Computed values

AgNbF6 [#148] | r2SCAN+rVV10 | density 4.34 g/cm³ | energy above competing phases 13 meV/atom | cohesive energy 4.76 eV/atom
V2AlN [P63/mmc] | DFT-r2SCAN | largest atomic moment 0.72 μB | magnetisation 0.00 T | size of the spin polarisation at Fermi level 0.00 % | lead of parallel spins over the best other order -14 meV per magnetic atom
Mn2FeCr3O8 [#166], temperature: 300 | r2SCAN+U | share of the heat-carrying phonons' scattering that is by four-phonon collisions at 300 K by the Boltzmann equation in r2SCAN+U 5.2 % | free path beyond which half of the heat is carried at 300 K by the Boltzmann equation in r2SCAN+U 146.8 nm
V2H [C2/m] | DFT-r2SCAN | volume 9.5 Å³/atom
Ba4Mg(CN2)4F2 [#14] | diffusion Monte Carlo on cohesion (with LDA's fixed nodes) | cohesive energy by diffusion Monte Carlo 5.64 eV per atom
Na2(BH4)Br [#160] | DFT-r2SCAN | formation energy -0.73 eV/atom
Zn2Sn2SbAs3 [C2] | HSE06 with spin-orbit coupling | computed band gap 0.39 eV
Fe3Co7 [P4/mmm], (111) surface | DFT-r2SCAN | surface energy 2.76 J/m2
LuNiC2 [#8], (22-1) surface plane, NM calculation | DFT-r2SCAN | surface energy 1.83 J/m2
magnesium orthosilicate [#227], (100) surface plane | DFT-r2SCAN | surface energy 1.61 J/m2
K2NiF4-type distrontium ruthenate, (001) surface plane | DFT-r2SCAN | surface energy 0.78 J/m2
Mg14AlSn [#187] | DFT-r2SCAN | density 2.28 g/cm³ | energy above competing phases 40 meV/atom | cohesive energy 1.94 eV/atom | states at Fermi level 0.40 per eV per atom
In2Ga4O9 [#2] | DFT-r2SCAN | computed least direct gap 2.51 eV
Zr3Te2 [#139] | the RPA on formation and cohesion (on r2SCAN's orbitals) | cohesive energy by the RPA 5.27 eV per atom
trinickel boride [#62], (121) surface plane, NM calculation | DFT-r2SCAN | surface energy 2.62 J/m2
fluorite-type strontium chloride | DFT-r2SCAN | formation energy -2.85 eV/atom [experimental value: formation enthalpy = -828.9 kJ/mol (cubic, 298 K)]